Calculated properties

| Formula | System | Theory | Remark | ε(0/-1) − E_VBM, Si [eV] |
|---|---|---|---|---|
| silicon vacancy close to the Si(001)/HfSiO4 interface | interface 1: upper (001) face of Si next to HfSiO4, distance into Si: 1.8 Å, site coordination: 4 Si | HISS | one site in one model; a metastable level in HSE06; a nearby site is lower; a lower state of another sort isn't counted; the defect moves or rebonds away from this site; includes a wider rearrangement of the stack; its rebonding leaves an atom further out short of a bond; not converged with the cell's size; the same calculation in HSE06 missed its lab check | 1.13 |